DFT results

polar Pca2_1 Hf0.5Zr0.5O2(001) slab between the (110) faces of two tungsten electrodes shorted together, 8 cation planes thick, ordered alloy, bcc W strained to fit the film, abrupt single-domain model, polarization counted from cubic fluorite, with Hf in place of all the outermost cations at its top interface, polarized away from the top interface; r2SCAN+rVV10 (remark: the same calculation in HSE06 missed its lab check); electron barrier (interface that the polarization points away from) 1.50 eV; electron barrier (interface that the polarization points toward) 2.06 eV; hole barrier (interface that the polarization points away from) 3.12 eV; hole barrier (interface that the polarization points toward) 2.56 eV
shorted capacitor of tetragonal (P4mm) BaTiO3 (001) between Ru(0001) electrodes, 11 cation planes thick, ending in BaO, hcp Ru strained to fit the film, single domain; PBEsol with a finer k-mesh on r2SCAN+rVV10 geometries (remark: the same calculation in HSE06 missed its lab check; an interface reacted); electron barrier (interface that the polarization points away from) 0.45 eV; electron barrier (interface that the polarization points toward) 0.59 eV; hole barrier (interface that the polarization points away from) 1.37 eV; hole barrier (interface that the polarization points toward) 1.23 eV